{"compound": "gaseous Ti(MeCp)H3⁻", "system": "doublet, anion of: trihydrido(methylcyclopentadienyl)titanium", "method": "ωB97X-D3(BJ)", "lowest Hirshfeld atomic spin population of any monatomic H ligand on the central Ti": 0.00, "highest net Hirshfeld spin carried by any one H atom bonded only to the central Ti": 0.01}